Computed values

Li2Ag2Sn (No. 166) | DFT-r2SCAN | theoretical density: 6.55 g/cm3 | formation energy with respect to competing phases: 36 meV atom⁻¹ | E_coh per atom: 2.69 eV per atom | total density of states (TDOS) at EF: 0.24 per eV per atom
Zr3TcOs2 (P-3m1) | r²SCAN, harmonic | minimum optical phonon frequency at q = 0 (r2SCAN, imaginary given as negative): 137 1/cm | r2SCAN wavenumber of the highest optical mode at Γ excluding the non-analytical term: 224 1/cm | DFT (r2SCAN) frequency of the lowest-lying period-doubling lattice mode (imaginary taken as negative): 83 1/cm | r²SCAN minimum phonon frequency (negative if imaginary, otherwise set to 0): 0 1/cm | phonon cutoff frequency from r2SCAN: 289 1/cm | average phonon frequency ⟨ω⟩ calculated with r2SCAN: 170 1/cm
Zn3In2O6 (No. 160) | DFT-r2SCAN | static dielectric constant: 13.5
SrTl2 (No. 194) | r²SCAN+rVV10 | magnetic moment: 0.00 μ_B/atom
lithium hydride (LiH) (No. 136), temperature: 600, bands: hse06, doping: 20 | Boltzmann transport at a constant relaxation time (r²SCAN's bands fitted to HSE06's, with spin-orbit coupling) | Seebeck coefficient at 600 K and an electron concentration of 10²⁰ cm⁻³ in the constant relaxation time approximation: -121 μV K⁻¹ | electron m*_cond at n = 10²⁰ cm⁻³ and 600 K: 0.46 m₀ | Nv*K* for electrons (n = 10²⁰ cm⁻³, T = 600 K): 1.1 | doping-optimized n-type power factor at 600 K for a 10 fs scattering time: 8.9 μW/(cm K²) | (S²σ)_max for electron doping along the highest-PF axis (CRTA, τ = 10 fs, T = 600 K): 11.1 μW/(cm K²) | n-type power factor anisotropy at 600 K (best-axis peak over worst-axis value at the same doping): 2.5
yttrium cobaltite (YCoO3) (No. 167), NM calculation | r²SCAN+U | calculated bandgap: 1.79 eV
SrRh2GeSi (I4mm) | DFT-PBEsol | theoretical density: 7.28 g/cm3 | total density of states (TDOS) at EF: 0.29 per eV per atom
ditantalum silicide (Ta2Si) (No. 140) | r²SCAN+rVV10 | E_f: -0.62 eV per atom; vs measured: formation enthalpy -127 kJ/mol (298 K)